Computed values

- orthorhombic BaTiO₃ (Amm2), nickel at the titanium position (NiTi), 1 in 8: vdW-DF-C09 computed largest spacing between adjacent energy levels near the Fermi level 0.999 eV, computed ε(lowest unoccupied) − ε(highest occupied) 0.572 eV [experiment: undoped BaTiO3 (perovskite, P4mm): band gap 3.22 eV]
- tetragonal MgHgGePbP₄ (I-4): MACE-MPA-0 (machine-learned potential) c44 20.30 GPa, highest phonon frequency at q = 0 for the cell used in the calculation 324.2 cm⁻¹, formation energy referenced to the I-4 phases of Hg₂GePbP₄ and Mg₂GePbP₄ -2.080 meV/atom, Poisson's ratio (Hill) 0.371, longitudinal wave speed c_L in a polycrystal 3.974 km/s, polycrystalline shear wave velocity 1.799 km/s
- trigonal Ti₂TaC₂N (P-3m1), (10-10) slab, 10.6 Å film: r2SCAN work function 4.11 eV
- orthorhombic La₂Cu₄ZnSi₃ (C222), arsenic at the silicon position (AsSi) (4-fold site), 1 in 9: MACE-MPA-0 (machine-learned potential) substitution energy E_sub -0.46 eV
- monoclinic In₃P₂As (C2), (100) slab, 6.3 Å film: r²SCAN+D3(BJ) VBM depth below vacuum 5.31 eV
- In3Ga2PAs4 (Cm), (010) surface, 8.3 Å film: PBEsol electron affinity (EA) 3.94 eV
- monoclinic Hf₂TiNbSi₈ (Pm), scandium at the hafnium position (ScHf) (site 1 of 2), 1 in 4: r2SCAN length of lattice vector a 7.203 Å, unit cell dimension b 3.611 Å, cell parameter along the c axis 7.333 Å, average bond length at the dopant site (10 nearest neighbors) 2.776 Å, volume change per atom 0.312 %
- tetragonal CaIn₂Bi (P4/mmm), neutral antisite indium on the calcium sublattice (InCa), 32-atom cell, from the pure elements: r²SCAN+SOC (remark: doubtful: it includes the strain energy of another functional's geometry) E_form 2.17 eV
- ScPS₄, neutral sulfur monovacancy (VS) (site 2 of 4) in a sheet, 36-atom cell, from the pure elements: PBEsol E_form 1.27 eV
- monoclinic Zn₃GeTe₂F₆ (C2), bismuth at the tellurium position (BiTe), 12.5% Bi: LDA (remark: doubtful: the moment doesn't fit the electron count, so bands are partly filled on this k-mesh) M_tot per cell 0.561 μB, highest spin magnetic moment among all atomic sites 0.312 μB
- trigonal MoN (P31c), arsenic at the molybdenum position (AsMo) (site 1 of 2), 1 in 24: HSE03 DOS near E_F (about ±0.4 eV) 0.319 states/eV per atom
- monoclinic Ga₅Al₂P₄Sb₃ (Cm), neutral phosphorus monovacancy (VP) (site 4 of 4), 42-atom cell, from the pure elements: r2SCAN (remark: doubtful) E_form 3.17 eV
- tetragonal MoRh₆Sn (P4/mmm), bismuth at the tin position (BiSn), 1 in 4: BEEF-vdW (remark: doubtful: it includes the strain energy of another functional's geometry) substitution energy E_sub 1.18 eV
- triclinic In₅Ga₃Se₇S (P1): r²SCAN+D3(BJ) length of lattice vector a 3.894 Å, unit cell dimension b 6.753 Å, cell parameter along the c axis 17.06 Å
- orthorhombic GeS (Cmcm): vdW-DF3-opt2 DOS near E_F (about ±0.4 eV) 0.084 states/eV per atom
- cubic Fr₄ClBr₃ (Pm-3m), tellurium at the bromine position (TeBr), 1 in 12: r2SCAN M_tot per cell 1 μB, highest spin magnetic moment among all atomic sites 0.804 μB
- monoclinic AgCrP₂S₆ (P2/c), mercury at the silver position (HgAg), 1 in 4: r2SCAN (remark: not the ground state) M_tot per cell 11 μB, highest spin magnetic moment among all atomic sites 2.745 μB
- monoclinic LiTlSSe (C2), phosphorus at the sulfur position (PS), 1 in 10: PBEsol M_tot per cell 1 μB, highest spin magnetic moment among all atomic sites 0.460 μB
- monoclinic Hf₂Mo₃Si₄ (P2₁/c), (010) slab, 6.7 Å film: PBEsol work function 3.89 eV
- monoclinic InGa₂Te₃ (Cm), 2D form, 2 layers: r²SCAN+D3(BJ) VBM depth below vacuum 5.15 eV
- tetragonal CaAg₂GaS₄ (I-42m), (100) slab, 13.6 Å film: LDA (remark: doubtful: it includes the strain energy of another functional's geometry) surface formation energy 0.57 J/m^2
- monoclinic Ca₂AlF₈ (C2/m), (100) slab, 8.8 Å film: LDA DOS near E_F (about ±0.2 eV) 0.839 states/eV per atom
- triclinic InSb₂Se (P-1), (010) slab, 14.0 Å film: LDA electron affinity (EA) 4.29 eV
- monoclinic Hf₂TaTe₆ (C2/m): HSE06+D3(BJ) computed band gap 0.00 eV
- InGeS₃, tellurium at the sulfur position (TeS) in a sheet, 16.7% Te: HISS computed largest spacing between adjacent energy levels near the Fermi level 2.715 eV, computed ε(lowest unoccupied) − ε(highest occupied) 2.715 eV
- tetragonal Ti₂FePtSb₂ (I-42d), (110) slab, 6.4 Å film: vdW-DF3-opt2 computed E_g (direct) 0.175 eV
- monoclinic Sn₃O₄ (P2₁/c), tellurium at the tin position (TeSn) (3-fold site), 1 in 12: TM (remark: doubtful: it includes the strain energy of another functional's geometry) substitution energy E_sub 2.71 eV
- tetragonal TiTa₂Ru₄Al (P4/mmm), (110) slab, 6.6 Å film: PBEsol work function 4.75 eV
- orthorhombic Sr₂AgZn (Amm2), (010) slab, 9.1 Å film: MS0 (remark: doubtful: it includes the strain energy of another functional's geometry) surface formation energy 0.58 J/m^2
- cubic BaCaMgZn (F-43m), neutral antisite barium on the calcium sublattice (BaCa), 32-atom cell: r²SCAN+SOC DOS near E_F (about ±0.4 eV) 0.808 states/eV per atom
- tetragonal Pt₄ZnAl₃ (I4/mmm), (100) slab, 8.0 Å film: PET-MAD-S 1.6 (machine-learned potential) surface formation energy 1.55 J/m^2
- tetragonal SrLaNiO₄ (I4mm): optPBE-vdW computed band gap 0.00 eV